formula & case & theory & remark & charge state stable throughout the bandgap of 4H-SiC [e] \\
\hline
a C dangling bond (backed by three C, a C on a Si site of the top layer) with added Cl near the interface of SiO2 on the polar faces of 4H-SiC (model 4) & 1.1 Å into the 4H-SiC from interface 1, the Si face, (0001), of 4H-SiC against SiO2 & HISS & one site in one model; shallow levels aren't counted; a lower structure may be missing & 0.00 \\